DFT results

Within DFT-PBEsol, a neutral Ca vacancy in CaMnAsH (P4/nmm) (32-atom cell) is found to have a N(E) within ~0.4 eV of E_F of 0.406 states/eV per atom, a spin polarization P close to the Fermi level of -38.99 %, a total spin moment per cell of 14.16 μB and a largest atomic spin magnetic moment of 1.909 μB.